Relaxed structures from a DFT study of these cases:
- an O vacancy with added H near the interface of orthorhombic HfO2(100) on amorphous SiO2
- an O vacancy near the interface of orthorhombic HfO2(100) on amorphous SiO2

They can include metastable forms and reference structures, such as a clean host or a free molecule. Learned potentials proposed many of the starting structures, and made any amorphous part.

A periodic cell (Hf50O174Si37), relaxed in r2SCAN:
261
Lattice="11.2608 0 0 0.0512 11.2991 0 0 0 25.829" pbc="T T T"
O 6.715 1.089 0.099
O 2.873 6.029 0.14
O 4.937 7.659 0.213
O 9.279 1.915 0.275
O 0.339 6.774 0.305
O 7.238 8.855 0.259
O 4.863 4.15 0.393
O 2.45 10.927 0.37
Hf 2.412 1.846 0.925
Hf 9.08 4.124 0.925
Hf 1.096 4.965 0.925
Hf 3.554 9.316 1.089
Hf 11.26 8.591 1.16
Hf 6.815 10.708 1.228
Hf 5.886 2.796 1.319
Hf 4.621 5.882 1.26
Hf 10.438 0.617 1.402
Hf 8.2 7.393 1.392
O 8.766 10.703 1.718
O 4.237 1.595 1.755
O 10.873 3.695 1.81
O 6.553 6.195 1.862
O 1.862 8.418 1.863
O 0.96 1.096 2.419
O 7.681 3.325 2.387
O 2.027 3.401 2.399
O 5.343 10.052 2.388
O 9.907 7.906 2.532
O 3.223 5.568 2.627
O 8.862 5.594 2.552
O 4.158 7.885 2.649
O 11.012 10.197 2.638
O 6.48 1.021 2.677
O 0.727 6.105 2.921
O 5.303 3.989 3.01
O 7.494 8.612 2.997
O 3.036 10.669 2.988
O 9.779 1.619 3.082
Hf 4.619 0.512 3.577
Hf 0.27 2.851 3.579
Hf 7.042 5.1 3.614
Hf 2.415 7.295 3.587
Hf 9.256 9.659 3.684
Hf 1.277 10.84 3.947
Hf 7.937 1.811 3.974
Hf 3.433 4.059 3.979
Hf 10.272 6.281 3.99
Hf 5.646 8.555 3.957
O 3.484 1.959 4.412
O 10.293 4.225 4.484
O 5.814 6.485 4.487
O 1.254 8.75 4.467
O 8.073 11.049 4.492
O 0.516 1.29 4.982
O 7.274 3.556 5.022
O 9.526 8.077 5.026
O 5.048 10.315 5.007
O 2.751 5.802 5.072
O 6.156 1.277 5.233
O 1.67 3.544 5.158
O 8.415 5.814 5.189
O 10.683 10.341 5.208
O 3.936 8.049 5.255
O 9.117 2.027 5.714
O 4.656 4.236 5.713
O 0.182 6.518 5.688
O 6.907 8.776 5.687
O 2.46 11.027 5.687
Hf 2.306 1.8 6.224
Hf 4.555 6.322 6.244
Hf 0.071 8.604 6.219
Hf 6.837 10.849 6.245
Hf 9.061 4.092 6.271
Hf 10.311 0.64 6.558
Hf 5.87 2.834 6.583
Hf 1.369 5.11 6.602
Hf 8.09 7.392 6.596
Hf 3.651 9.649 6.601
O 4.135 1.66 7.09
O 10.897 3.985 7.115
O 1.926 8.5 7.097
O 8.658 10.768 7.112
O 6.338 6.218 7.218
O 0.838 1.124 7.535
O 3.142 5.648 7.621
O 9.862 7.939 7.583
O 7.62 3.456 7.7
O 5.417 10.208 7.658
O 1.996 3.379 7.824
O 8.757 5.68 7.787
O 11.001 10.164 7.763
O 6.548 1.132 7.861
O 4.307 7.935 7.912
O 9.73 1.778 8.324
O 0.77 6.255 8.303
O 7.497 8.569 8.318
O 3.062 10.739 8.326
O 5.292 3.704 8.398
Hf 2.482 7.397 8.804
Hf 9.188 9.716 8.838
Hf 4.734 0.659 8.877
Hf 0.184 2.874 8.852
Hf 6.759 5.152 8.943
Hf 10.165 6.381 9.117
Hf 1.2 10.826 9.064
Hf 7.877 1.963 9.294
Hf 3.502 4.014 9.255
Hf 5.718 8.738 9.327
O 1.262 8.745 9.665
O 3.411 1.859 9.794
O 10.372 4.357 9.807
O 8.289 0.005 9.899
O 0.557 1.234 10.042
O 9.568 8.102 10.134
O 2.635 5.788 10.186
O 6.216 6.838 10.173
O 10.673 10.317 10.299
O 4.963 10.424 10.283
O 8.46 5.892 10.353
O 6.135 1.437 10.498
O 1.567 3.516 10.509
O 7.198 3.733 10.478
O 3.938 8.062 10.562
O 7.083 9.163 10.928
O 9.174 2.269 10.994
O 2.208 10.907 10.973
Hf 4.54 6.094 11.117
O 0.062 6.571 11.075
O 4.294 3.896 11.168
Hf 2.176 1.628 11.403
Hf 9.033 4.258 11.438
Hf 0.084 8.654 11.392
Hf 9.9 0.46 11.544
Hf 1.325 5.188 11.638
Hf 8.026 7.498 11.632
Hf 6.619 11.075 11.683
Hf 3.376 9.61 11.887
Hf 5.838 3.133 12.284
O 1.808 8.469 12.307
O 0.24 1.577 12.508
O 5.844 5.378 12.544
O 10.888 4.179 12.572
O 8.37 11.256 12.556
O 9.6 8.286 12.734
O 2.814 5.986 12.787
O 3.353 1.01 12.883
O 8.712 5.796 12.883
O 10.845 10.37 12.857
O 5.059 10.296 12.952
O 5.846 1.238 13.073
O 6.711 7.706 13.148
O 1.905 3.363 13.201
Si 0.293 2.927 13.348
O 7.818 3.567 13.286
O 4.528 3.448 13.778
Si 6.013 6.435 13.805
Si 4.544 0.387 13.888
Si 10.088 9.351 13.874
O 2.68 9.838 14.048
Si 8.197 4.916 14.17
Si 3.084 3.508 14.416
Si 3.096 6.306 14.377
O 4.613 6.818 14.487
O 0.123 8.738 14.635
O 11.082 2.79 14.832
O 6.911 5.622 14.872
O 3.524 10.714 14.902
Si 1.668 8.903 15.046
O 8.984 9.597 15.031
O 2.763 4.923 15.127
O 2.212 7.407 15.101
O 4.957 1.008 15.415
O 9.267 4.932 15.383
O 2.772 2.372 15.517
O 0.315 0.393 15.904
Si 11.011 1.877 16.153
Si 4.093 1.965 16.388
O 9.544 7.414 16.395
O 9.442 1.738 16.504
Si 9.112 8.977 16.546
O 1.638 9.531 16.538
O 4.874 3.393 16.631
Si 9.552 5.833 16.722
Si 0.488 10.543 17.056
O 7.406 3.204 17.225
O 0.53 2.698 17.303
O 10.934 5.211 17.295
O 10.313 9.793 17.282
O 7.696 9.127 17.354
Si 8.619 2.304 17.77
Si 5.972 3.72 17.759
O 3.684 1.467 17.888
O 8.539 5.614 17.939
Si 11.084 3.856 18.185
O 6.038 5.277 18.217
O 0.837 0.015 18.419
O 8.035 1.05 18.59
O 9.656 3.206 18.649
Si 7.049 8.931 18.854
O 5.602 2.809 19.048
Si 7.358 5.875 18.982
O 5.434 9.005 19.136
Si 4.296 1.901 19.337
O 7.407 7.438 19.326
O 0.727 4.199 19.455
O 1.261 6.846 19.667
O 7.736 10.033 19.81
Si 8.421 0.164 19.879
Si 0.335 10.93 19.893
O 0.543 9.343 19.962
O 10.046 11.267 19.976
O 4.77 0.573 20.102
O 3.345 2.697 20.403
O 7.538 5.093 20.385
Si 1.188 5.399 20.402
O 3.062 8.698 20.377
Si 1.521 8.209 20.514
Si 4.67 8.762 20.568
O 2.667 5.138 20.961
O 1.016 0.433 21.073
O 8 0.972 21.187
O 5.125 4.426 21.18
O 5.188 7.421 21.314
Si 3.625 3.946 21.431
O 5.07 9.907 21.647
Si 4.722 0.184 21.676
Si 6.634 4.664 21.659
O 0.186 5.507 21.671
O 1.019 7.962 22.04
O 7.239 3.297 22.245
O 3.29 0.444 22.315
Si 7.261 1.7 22.384
Si 1.719 0.677 22.496
O 5.782 1.064 22.523
O 6.552 5.811 22.805
Si 0.44 6.642 22.804
Si 5.479 7.03 22.863
O 3.445 3.691 23.027
O 1.439 2.163 23.081
O 4.104 6.683 23.627
O 1.256 10.907 23.614
O 8.125 1.422 23.73
O 10.341 6.786 23.651
O 6.166 8.246 23.711
O 1.618 6.251 23.819
Si 2.546 2.857 24.091
Si 2.833 6.975 24.626
O 3.328 1.733 24.925
O 2.664 8.502 25.123
Si 7.919 1.933 25.223
Si 10.14 6.444 25.236
Si 5.864 8.695 25.216
Si 1.159 11.077 25.201
O 1.89 3.584 25.446
O 10.638 4.792 25.473
O 7.423 3.432 25.58
O 5.196 10.121 25.603
O 0.596 1.246 25.722
O 8.596 5.898 25.785
O 9.642 7.992 25.824
O 11.171 10.233 25.824
